DFT results

crystal  symmetry  theory  remark  energy of mixing ΔE$_{mix}$ (reference states: ZrCo$_{2}$Sn and TiCo$_{2}$Sn, both in space group Fm$\bar{3}$m) [meV per atom]
Zr$_{2}$TiCo$_{6}$Sn$_{3}$  Immm  DFT-LDA  doubtful: it includes the strain energy of another functional's geometry  8.881